Calculated properties

Formula, Symmetry, Case, Functional, Result
rhombohedral SrHgHf7O16, R3, -, PBE0, theoretical VBM–CBM gap 4.4 eV
orthorhombic Lu2Ni2Al, Immm, "(013)-oriented surface, ISPIN = 1", r2SCAN+rVV10, work function Φ 3.6 eV
orthorhombic Ti2Ta3B6, Cmmm, (010)-oriented surface, "BEEF-vdW, on RPBE's structures", "ΔE_ads of O* (DFT, BEEF-vdW) -2.38 eV"
tetragonal KN3, I4/mcm, -, "r2SCAN+rVV10, without spin-orbit coupling, over all directions", electron effective mass 1.24 mₑ
monoclinic BaSO3, P21/m, -, r2SCAN, atomic volume 16 Å³/atom
KCuTe2, P4/nmm, -, r2SCAN, E_f -0.6 eV/atom
CaTi2O5, Pmmn, (001) surface, r2SCAN, ionization potential (IP) 5.7 eV
monoclinic SiTe, C2/m, -, r2SCAN+rVV10, ρ 4.15 g/cc; decomposition energy (negative if stable) 118 meV atom⁻¹; cohesive energy (E_coh) 3.61 eV/atom; D(EF) 0.11 per eV per atom